Simulation summary

DFT (PBEsol) run on Nb4Cu (Fmmm) finished: elastic Debye temperature = 319.7 K
DFT (PBEsol) run on monoclinic TiWNb2C4 (#8) finished: elastic Debye temperature = 563.3 K
HSE12s run on orthorhombic Ga2W (#63) finished: elastic Debye temperature = 424.4 K
DFT (PBEsol) run on tetragonal InIr2Ge (#123) finished: elastic Debye temperature = 251.8 K
DFT (PBEsol) run on Be2CdZnTe4 (P3m1) finished: elastic Debye temperature = 233.5 K
DFT (PBEsol) run on Ti2SSeTe2 (Imm2) finished: elastic Debye temperature = 238.6 K
DFT (PBEsol) run on tetragonal PbBeSb2 (#122) finished: elastic Debye temperature = 204.4 K
DFT (PBEsol) run on MgAs4O8 (P-1) finished: elastic Debye temperature = 310.1 K
HSE06 hybrid DFT run on Sc4Sb2AsTe (Cmmm) finished: elastic Debye temperature = 338.9 K
DFT (PBEsol) run on trigonal RhZnTlI6 (#149) finished: elastic Debye temperature = 119.6 K
DFT (PBEsol) run on tetragonal Ni2RuW (#139) finished: elastic Debye temperature = 437.3 K
DFT (PBEsol) run on Ti5Cu (Cmmm) finished: elastic Debye temperature = 345.9 K
MACE-MPA-0 (machine-learned potential) run on rhombohedral ordered Zn0.5Hg0.5TiO3 (#146) finished: elastic Debye temperature = 306.7 K
DFT (PBEsol) run on rhombohedral TiNa2TeO6 (#148) finished: elastic Debye temperature = 605.9 K
HSE06 hybrid DFT run on orthorhombic Y2Si3 (#44) finished: elastic Debye temperature = 397.9 K
r2SCAN meta-GGA run on monoclinic ordered Sn0.25Ge0.125Si0.625 (#6) finished: elastic Debye temperature = 401.9 K
DFT (PBEsol) run on orthorhombic PtMo3Nb4 (#47) finished: elastic Debye temperature = 375.2 K
DFT (PBEsol) run on trigonal Ge3Si2C (#156) finished: elastic Debye temperature = 457.0 K
PET-OMAD-S (machine-learned potential) run on monoclinic ordered K0.25Na0.25Li0.5BeSb0.5P0.5 (#8) finished: elastic Debye temperature = 342.6 K
PET-OMAD-S (machine-learned potential) run on monoclinic ordered K0.25Na0.25Li0.5BeSb0.75P0.25 (#8) finished: elastic Debye temperature = 320.9 K
DFT (PBEsol) run on orthorhombic Li3Cl2At (#44) finished: elastic Debye temperature = 155.3 K
DFT (PBEsol) run on tetragonal AlZnBSe4 (#82) finished: elastic Debye temperature = 293.0 K
DFT (PBEsol) run on TlSe-type KInS2 (I4/mcm) finished: elastic Debye temperature = 233.4 K
DFT (PBEsol) run on orthorhombic IrTiSi2 (#26) finished: elastic Debye temperature = 384.8 K
DFT (PBEsol) run on monoclinic Rb2TeS2F4 (#12) finished: elastic Debye temperature = 128.5 K
DFT (PBEsol) run on orthorhombic Hf4CN3 (#38) finished: elastic Debye temperature = 433.5 K
HISS+SOC run on SrZrP2O8 (P-3) finished: elastic Debye temperature = 476.0 K
WC run on tetragonal ordered Cs0.5Rb0.5HI2 (#97) finished: elastic Debye temperature = 109.1 K
DFT (PBEsol) run on Lu2S2O6ClF (Pm) finished: elastic Debye temperature = 273.1 K
DFT (PBEsol) run on TiNbSi4C6 (Pmm2) finished: elastic Debye temperature = 680.3 K
DFT (PBEsol) run on orthorhombic PtW2Ti (#40) finished: elastic Debye temperature = 356.8 K
DFT (PBEsol) run on rhombohedral NiLiTe2 (#166) finished: elastic Debye temperature = 204.4 K